DFT results

gas-phase dissociative ionization e⁻ + BCl2(NEtMe) → BCl(NEtMe) + Cl⁺ + 2 e⁻
functional: ωB97M-V//ωB97X-D3(BJ)
remark: not checked against measurements
thermochemical threshold energy at 0 K: 18.24 eV

the gas-phase dissociative ionization e⁻ + TaO(OH)2 → TaO(OH) + OH⁺ + 2 e⁻
functional: B2GP-PLYP-D3(BJ)//ωB97X-D3(BJ)
remark: not checked against measurements
thermochemical threshold energy at 0 K: 18.54 eV

OsF3⁺ formation from gas-phase OsOF3 (e⁻ + OsOF3 → OsF3⁺ + O + 2e⁻)
functional: PBE0-D3(BJ)//ωB97X-D3(BJ)
remark: not checked against measurements
thermochemical threshold energy at 0 K: 14.90 eV

gas-phase dissociative attachment (e + Rh(CO)(PF3) → PF3⁻ + Rh(CO))
functional: PBE0-D3(BJ)//ωB97X-D3(BJ)
remark: not checked against measurements
thermochemical threshold energy at 0 K: 1.82 eV